At the GGA-PBE level, CSn$_{7}$ (P-43m) shows a unit cell dimension a of 6.270 Å, a crystallographic density D$_{x}$ of 5.680 g/cm³, a nearest-neighbor distance averaged over all atoms of 2.529 Å, a minimum distance from C to its nearest neighbors of 2.326 Å and a longest C–neighbour distance in the first coordination sphere of 2.326 Å.
According to GGA-PBEsol, LiO$_{4}$V$_{2}$ spinel has a calculated energy gap of 0.00 eV.